DFT results

According to r²SCAN, tetragonal In<sub>14</sub>AgMg (#123) has a colour CIELAB (L*) of 96, a colour CIELAB (a*) of 0.00, a colour CIELAB (b*) of 0.00 and a colour CIELAB (C*) of 0.00.
At the r²SCAN level, trigonal Tc<sub>2</sub>Ba<sub>3</sub>LiO<sub>9</sub> (#164) shows a volume of 13 Å³ per atom.
According to r²SCAN+rVV10, monoclinic AgTlNaCl<sub>3</sub> (#11) has a field gradient Vzz (Na) of 0.28 ×10²¹ V/m², a field gradient's asymmetry (Na) of 0.56, a quadrupole coupling size (Na) of 0.701 MHz, a highest NQR line (Na) of 0.368 MHz, a field gradient Vzz (Tl) of 6.05 ×10²¹ V/m² and a field gradient's asymmetry (Tl) of 0.47.
At the r²SCAN level, BaCuIn4 (Cmcm) shows a shear modulus of 26.0 GPa, a Young's modulus of 65.7 GPa, a Poisson ratio of 0.26, a density of 7.11 g/cm³, a hydrostatic bulk modulus of 46.0 GPa and a universal anisotropy index of 0.33.
According to HSE06, tetragonal CoSrNa<sub>2</sub>O<sub>4</sub> (#82) has a sizes of the largest moments within atomic spheres (Co) of 2.19 μB and a sizes of the largest moments within atomic spheres (O) of 0.14 μB.
According to r²SCAN, Mn2FeIr (I-4m2) has a nearest neighbours (Mn–Fe) of 2.66 Å, a nearest neighbours (Mn–Ir) of 2.66 Å and a nearest neighbours (Mn–Mn) of 2.66 Å.
According to r²SCAN+U, triclinic TiNb<sub>3</sub>P<sub>6</sub>O<sub>24</sub> (#1) has a bulk over shear modulus of 2.13, a longitudinal sound speed of 6.23 km/s, a transverse sound speed of 3.35 km/s, a mean sound speed of 3.74 km/s, a Debye temperature of 459 K and a minimum lattice thermal conductivity of 1.2 W/(m K).
At the r²SCAN+U level, Cl5 Na2 Pu1 (Cmcm, no. 63) shows an electrons per atom (filled shells, Pu 6d) of 1.7, an electrons per atom (filled shells, Pu 5f) of 5.2, a band centre from the valence band top (filled shells, Pu 5f) of -0.68 eV, an electrons per atom (filled shells, Cl 3p) of 5.5 and a band centre from the valence band top (filled shells, Cl 3p) of -2.70 eV.
According to r²SCAN, orthorhombic Pd<sub>4</sub>Sr<sub>3</sub>As<sub>4</sub> (#71) has an interband ε2 (0.5 eV) of 48, an interband ε2 (0.75 eV) of 22, an interband ε2 (1 eV) of 15, an interband ε2 (1.25 eV) of 11, an interband ε2 (1.5 eV) of 12 and an interband ε2 (2 eV) of 8.9.
According to r²SCAN, tetragonal PdThLiGe<sub>2</sub> (#119) has a field gradient Vzz (Ge) of 7.51 ×10²¹ V/m², a field gradient's asymmetry (Ge) of 0.34, a quadrupole coupling size (Ge) of 35.6 MHz and a highest NQR line (Ge) of 5.87 MHz.
According to r²SCAN, tetragonal ScBa<sub>2</sub>HO<sub>3</sub> (#107) has a volume of 17 Å³ per atom.
According to r²SCAN+rVV10, trigonal Cd<sub>2</sub>BaAsP (#156) has an electron mass (in the ab plane) of 0.12 m_e and an electron mass (along c) of 2.5 m_e.